Computed values

| compound | space group | system | method | remark | result |
|---|---|---|---|---|---|
| Sr2In2O5 | C2/m | electrons | HSE06 with spin–orbit coupling | - | Seebeck coefficient at 300 K and a carrier concentration of 1e+18 cm⁻³ -337 uV/K; Seebeck coefficient at 300 K and a carrier concentration of 1e+19 cm⁻³ -155 uV/K; Seebeck coefficient at 300 K and a carrier concentration of 1e+20 cm⁻³ -43 uV/K |
| ZnGeSe<sub>2</sub> | P3m1 | mobile electrons | HSE06 with spin–orbit coupling | - | Seebeck coefficient at 300 K and a carrier concentration of 1e+18 cm⁻³ -431 uV/K; Seebeck coefficient at 300 K and a carrier concentration of 1e+19 cm⁻³ -240 uV/K; Seebeck coefficient at 300 K and a carrier concentration of 1e+20 cm⁻³ -92 uV/K; Seebeck coefficient at 300 K and a carrier concentration of 1e+21 cm⁻³ -49 uV/K |
| BaMo4O8(PO4)2 | I-42m | electrons | HSE06 with spin–orbit coupling | The electrons are so heavy that they may hop rather than move in bands, which the calculation assumes | Seebeck coefficient at 300 K and a carrier concentration of 1e+18 cm⁻³ -799 uV/K; Seebeck coefficient at 300 K and a carrier concentration of 1e+19 cm⁻³ -601 uV/K; Seebeck coefficient at 300 K and a carrier concentration of 1e+20 cm⁻³ -402 uV/K; Seebeck coefficient at 300 K and a carrier concentration of 1e+21 cm⁻³ -199 uV/K |
| Ir<sub>3</sub>ScB<sub>4</sub> | P6<sub>3</sub>/m | mobile electrons | HSE06 with spin–orbit coupling | - | Seebeck coefficient at 300 K and a carrier concentration of 1e+18 cm⁻³ 32 uV/K; Seebeck coefficient at 300 K and a carrier concentration of 1e+19 cm⁻³ 32 uV/K; Seebeck coefficient at 300 K and a carrier concentration of 1e+20 cm⁻³ 33 uV/K; Seebeck coefficient at 300 K and a carrier concentration of 1e+21 cm⁻³ -28 uV/K |
| GaCuSeS | I2<sub>1</sub>2<sub>1</sub>2<sub>1</sub> | hole transport | HSE06 with spin–orbit coupling | - | Seebeck coefficient at 300 K and a carrier concentration of 1e+18 cm⁻³ 502 uV/K; Seebeck coefficient at 300 K and a carrier concentration of 1e+19 cm⁻³ 312 uV/K; Seebeck coefficient at 300 K and a carrier concentration of 1e+20 cm⁻³ 158 uV/K; Seebeck coefficient at 300 K and a carrier concentration of 1e+21 cm⁻³ 65 uV/K |
| ordered AgTe<sub>0.5</sub>S<sub>0.5</sub> | Cmc2<sub>1</sub> | hole transport | r2SCAN with spin–orbit coupling | The undoped crystal's own electrons and holes change the coefficient by 10 μV/K or more up to 10²⁰ per cm³ at 300 K, up to 10²⁰ at 600 K and up to 10²¹ at 900 K, and the second set's often at heavier doping and lower temperature too. Those values, of which some even have their sign reversed, hang on the overlap, and on giving electrons and holes the same relaxation time. r2SCAN can close a real gap. HSE06 gives these bands no gap | Seebeck coefficient at 300 K and a carrier concentration of 1e+18 cm⁻³ -17 uV/K; Seebeck coefficient at 300 K and a carrier concentration of 1e+19 cm⁻³ -16 uV/K; Seebeck coefficient at 300 K and a carrier concentration of 1e+20 cm⁻³ -16 uV/K; Seebeck coefficient at 300 K and a carrier concentration of 1e+21 cm⁻³ 15 uV/K |
| Na5Hf2F13 | C2/m | holes | r2SCAN with spin–orbit coupling | The holes are so heavy that they may hop rather than move in bands, which the calculation assumes | Seebeck coefficient at 300 K and a carrier concentration of 1e+18 cm⁻³ 790 uV/K; Seebeck coefficient at 300 K and a carrier concentration of 1e+19 cm⁻³ 592 uV/K; Seebeck coefficient at 300 K and a carrier concentration of 1e+20 cm⁻³ 393 uV/K; Seebeck coefficient at 300 K and a carrier concentration of 1e+21 cm⁻³ 192 uV/K |
| C4H5AgN2 | P2_1/c | holes | r2SCAN with spin–orbit coupling | - | Seebeck coefficient at 300 K and a carrier concentration of 1e+18 cm⁻³ 664 uV/K; Seebeck coefficient at 300 K and a carrier concentration of 1e+19 cm⁻³ 466 uV/K; Seebeck coefficient at 300 K and a carrier concentration of 1e+20 cm⁻³ 275 uV/K; Seebeck coefficient at 300 K and a carrier concentration of 1e+21 cm⁻³ 105 uV/K |
| beta-Zr<sub>2</sub>N<sub>2</sub>S | - | mobile electrons | HSE06 with spin–orbit coupling | - | Seebeck coefficient at 300 K and a carrier concentration of 1e+18 cm⁻³ -448 uV/K; Seebeck coefficient at 300 K and a carrier concentration of 1e+19 cm⁻³ -254 uV/K; Seebeck coefficient at 300 K and a carrier concentration of 1e+20 cm⁻³ -93 uV/K; Seebeck coefficient at 300 K and a carrier concentration of 1e+21 cm⁻³ -24 uV/K |
| AgLaSrSe<sub>2</sub>S | Cmcm | hole transport | r2SCAN with spin–orbit coupling | - | Seebeck coefficient at 300 K and a carrier concentration of 1e+18 cm⁻³ 551 uV/K; Seebeck coefficient at 300 K and a carrier concentration of 1e+19 cm⁻³ 355 uV/K; Seebeck coefficient at 300 K and a carrier concentration of 1e+20 cm⁻³ 175 uV/K; Seebeck coefficient at 300 K and a carrier concentration of 1e+21 cm⁻³ 62 uV/K |
| B1 silver fluoride | - | hole transport | r2SCAN with spin–orbit coupling | The undoped crystal's own electrons and holes change the coefficient by 10 μV/K or more up to 10²¹ per cm³ at 300 K, up to 10²¹ at 600 K and up to 10²¹ at 900 K, and the second set's often at heavier doping and lower temperature too. Those values hang on the overlap, and on giving electrons and holes the same relaxation time. r2SCAN can close a real gap. HSE06 gives these bands a gap of 1.31 eV | Seebeck coefficient at 300 K and a carrier concentration of 1e+18 cm⁻³ 39 uV/K; Seebeck coefficient at 300 K and a carrier concentration of 1e+19 cm⁻³ 46 uV/K; Seebeck coefficient at 300 K and a carrier concentration of 1e+20 cm⁻³ 108 uV/K; Seebeck coefficient at 300 K and a carrier concentration of 1e+21 cm⁻³ 202 uV/K |
| GaMgLa | P-62m | hole transport | HSE06 with spin–orbit coupling | - | Seebeck coefficient at 300 K and a carrier concentration of 1e+18 cm⁻³ -14 uV/K; Seebeck coefficient at 300 K and a carrier concentration of 1e+19 cm⁻³ -13 uV/K; Seebeck coefficient at 300 K and a carrier concentration of 1e+20 cm⁻³ 3 uV/K; Seebeck coefficient at 300 K and a carrier concentration of 1e+21 cm⁻³ 41 uV/K |
| Ca2(SO3)(SO4) | P-1 | electrons | HSE06 with spin–orbit coupling | - | Seebeck coefficient at 300 K and a carrier concentration of 1e+18 cm⁻³ -644 uV/K; Seebeck coefficient at 300 K and a carrier concentration of 1e+19 cm⁻³ -446 uV/K; Seebeck coefficient at 300 K and a carrier concentration of 1e+20 cm⁻³ -254 uV/K; Seebeck coefficient at 300 K and a carrier concentration of 1e+21 cm⁻³ -88 uV/K |
| Ga<sub>2</sub>Th | P6/mmm | hole transport | r2SCAN with spin–orbit coupling | The undoped crystal's own electrons and holes change the coefficient by 10 μV/K or more up to 10²¹ per cm³ at 300 K, up to 10²¹ at 600 K and up to 10²¹ at 900 K, and the second set's often at heavier doping and lower temperature too. Those values, of which some even have their sign reversed, hang on the overlap, and on giving electrons and holes the same relaxation time. r2SCAN can close a real gap | Seebeck coefficient at 300 K and a carrier concentration of 1e+18 cm⁻³ -37 uV/K; Seebeck coefficient at 300 K and a carrier concentration of 1e+19 cm⁻³ -37 uV/K; Seebeck coefficient at 300 K and a carrier concentration of 1e+20 cm⁻³ -37 uV/K; Seebeck coefficient at 300 K and a carrier concentration of 1e+21 cm⁻³ 12 uV/K |
| Bi<sub>2</sub>Si<sub>2</sub>O<sub>7</sub> | C2/m | hole transport | r2SCAN with spin–orbit coupling | - | Seebeck coefficient at 300 K and a carrier concentration of 1e+18 cm⁻³ 565 uV/K; Seebeck coefficient at 300 K and a carrier concentration of 1e+19 cm⁻³ 368 uV/K; Seebeck coefficient at 300 K and a carrier concentration of 1e+20 cm⁻³ 182 uV/K; Seebeck coefficient at 300 K and a carrier concentration of 1e+21 cm⁻³ 50 uV/K |
| ordered CdSnSb<sub>1.5</sub>As<sub>0.5</sub> | C2 | hole transport | r2SCAN with spin–orbit coupling | The undoped crystal's own electrons and holes change the coefficient by 10 μV/K or more up to 10¹⁹ per cm³ at 300 K, up to 10¹⁹ at 600 K and up to 10²⁰ at 900 K, and the second set's often at heavier doping and lower temperature too. Those values, of which some even have their sign reversed, hang on the gap, and on giving electrons and holes the same relaxation time. r2SCAN usually makes a gap too narrow. HSE06 gives these bands a gap of 0.04 eV | Seebeck coefficient at 300 K and a carrier concentration of 1e+18 cm⁻³ 9 uV/K; Seebeck coefficient at 300 K and a carrier concentration of 1e+19 cm⁻³ 178 uV/K; Seebeck coefficient at 300 K and a carrier concentration of 1e+20 cm⁻³ 76 uV/K; Seebeck coefficient at 300 K and a carrier concentration of 1e+21 cm⁻³ 30 uV/K |